rSCAN run on rocksalt cesium fluoride, uniaxial [001] strain of +1.6% finished: reciprocal of the direction-averaged inverse hole effective mass = 1.942 m0, strain energy = 1.804 meV/atom, uniaxial stress (tension positive) = 0.665 GPa
r2SCAN run on monoclinic AgInZrSe3 in P21/m finished: reciprocal of the direction-averaged inverse hole effective mass = 0.403 m0, highest zone-center phonon frequency of the computed cell = 227.2 1/cm
PET-OMAD-S (machine-learned potential) run on trigonal In2Ga2As3Sb in P3m1, +1.6% strain along [1-100], no Poisson relaxation finished: strain energy = 1.641 meV/atom, uniaxial stress (tension positive) = 1.215 GPa
OFR2 run on orthorhombic TiWCN in Pmn21 (remark: doubtful: it includes the strain energy of another functional's geometry) finished: formation energy per atom = -0.79 eV atom⁻¹
HSE06 run on trigonal KAsS2 in P-3m1 finished: average electron effective mass = 0.22 m0
LDA run on Pb4MgS5 in R-3m, at 2 GPa finished: average volume per atom = 22.5 Å³/atom
optB86b-vdW run on monoclinic Mg2Cd4SeSTe4 in Cm (remark: doubtful: it includes the strain energy of another functional's geometry) finished: mixing enthalpy with respect to P3m1 MgCd2STe2 and P3m1 MgCd2SeTe2 = -0.837 meV/atom
PBEsol run on cubic TiNi2 in Fd-3m, uniaxial [001] strain of -0.8% finished: average volume per atom = 12.0 Å³/atom
HSE06 run on trigonal Zr4In2CO in P-3m1 finished: calculated bandgap energy = 0.00 eV
MS2 run on cubic LiScRhSb in F-43m finished: formation energy per atom = -0.90 eV atom⁻¹
PET-MAD-S 1.6 (machine-learned potential) run on orthorhombic PdInSn in Cmmm finished: formation energy per atom = -0.36 eV atom⁻¹
vdW-DF-cx run on tetragonal VRu2Zn in P4/mmm, uniaxial [110] strain of -1% finished: density of states within about 0.2 eV of the Fermi energy = 0.678 states/eV per atom, mean magnitude of the group velocity on the Fermi surface = 3.560 10⁵ m/s, strain energy = 1.211 meV/atom, uniaxial stress (tension positive) = -2.805 GPa
HSE06 run on tetragonal ScAl4As5 in I-4 finished: calculated min. direct gap = 2.510 eV
r2SCAN+D3(BJ)-ATM run on orthorhombic K2NaLiZn2Te4 in C222 finished: static dielectric constant ε0 = 12.7
HSE06 run on rhombohedral AlSiP in R3m, ε_biax = +2.25% in the (11-20) plane, all other strains zero finished: calculated bandgap energy = 1.66 eV
Stillinger-Weber (force field) run on tetragonal CdHgZn2Se4 in I-4 finished: average volume per atom = 25.2 Å³/atom
r2SCAN0 run on γ′-GaSe in R-3m finished: calculated min. direct gap = 2.591 eV; vs measured: GaSe (mixed γ-ε): smallest direct gap 2.13 eV (single crystal, 1.5 K, at zone centre, mixed γ-ε stacking, exciton series fit)
PBEsol run on rhombohedral Mg2Pb5S4Se3 in R3m (remark: doubtful: the gap is so narrow that the bands may be inverted) finished: reciprocal of the direction-averaged inverse hole effective mass = 0.172 m0
r2SCAN run on Lu2SiS in R-3m, on the lattice of Sc2SiS finished: softest optical mode frequency at q = 0 (negative if unstable) = 116.3 1/cm
r2SCAN run on orthorhombic calcium peroxide in Pna21 finished: static dielectric constant ε0 = 8.8
r2SCAN run on tetragonal RuNi in P4/nmm finished: unit-cell parameter a = 2.614 Å, lattice parameter c = 7.073 Å, ρ = 10.98 g/cm^3, avg. NN distance rNN = 2.519 Å
HSE06 run on LaAgTe in P4/nmm, +1.5% uniaxial strain along [100] finished: calculated bandgap energy = 0.00 eV
HSE06 run on BaIn2 in Imma, +1.5% biaxial strain in the (001) plane finished: density of states within about 0.2 eV of the Fermi energy = 0.157 states/eV per atom, strain energy = 2.915 meV/atom, average in-plane stress (σxx + σyy)/2 (tensile > 0) = 0.913 GPa
PBEsol run on SbPO5 in P4/nmm (remark: doubtful) finished: reciprocal of the direction-averaged inverse hole effective mass = 2.217 m0